Simulation summary

Task: estimate the GGA-PBEsol result for Mn<sub>3</sub>Ir (space group I4/mmm) (remark: doubtful).
Answer: mean density of states in a window of roughly ±0.2 eV centred on E<sub>F</sub> 1.408 states/eV per atom and largest local spin magnetic moment μ<sub>spin</sub> 0.512 μ_B
As measured, Mn3Ir (phase not stated) has an ordered moment of 2.6 μB (for Mn).

Q: What does PET-OMat-S (machine-learned potential) give for SrCaNI (space group P-6m2)?
A: The bulk elastic modulus is 45 GPa.